crystal & space group & case & functional & E_form [eV] \\
\hline
PtHf₃Se₈ & P3̄m1, #164 & neutral native Hf interstitial (Hfᵢ), relative to the pure elements, supercell of 36 atoms & PET-OMAD-S+D3(BJ) (machine-learned potential) & -1.30 \\